cubic AgCo2S4 [Fd-3m]
functional: SevenNet-0 (machine-learned potential)
lowest optical phonon frequency at Γ (imaginary shown as negative): 75.21 cm^-1

P [R-3m], -1.2% uniaxial strain along [0001]
functional: PBE0
computed Eg^dir: 4.715 eV
experiment: unstrained P (A17, Cmce): band gap = 0.3 eV

fcc Ar, pressure: 4 GPa
functional: r²SCAN+D3(BJ)
density ρ: 2.556 g/cm^3
experiment: Ar (fcc, Fm-3m) at ambient pressure: density = 1.77 g/cm³

Sc2STe2 [R-3m], +1.6% biaxial strain in the (0001) plane
functional: r²SCAN+rVV10
lattice parameter a: 3.990 Å
unit-cell parameter c: 29.15 Å
density ρ: 4.677 g/cm^3
avg. NN distance rNN: 2.804 Å
d_min(S–first shell): 2.791 Å
longest S bond length in the first coordination shell: 2.791 Å

B5AlN4Sb2 [R3]
functional: DFT-HSE06
remark: doubtful
computed Eg: 0.3 eV

monoclinic Bi2Ga2In2AsSb [C2]
functional: DFT (LDA)
computed Eg: 0.0 eV

tetragonal CuHfZr [I4mm]
functional: DFT-r2SCAN
DOS within ~0.2 eV of EF: 0.504 states/eV per atom
mean Fermi velocity ⟨vF⟩: 3.863 10⁵ m/s
ΔE (vs. P4/nmm phase): -2.59 meV per atom

monoclinic VZrHfS6 [Cm], ferromagnetic (010) sheets with alternating magnetization
functional: r²SCAN+D3(BJ)
net magnetization: 0.0 μB per atom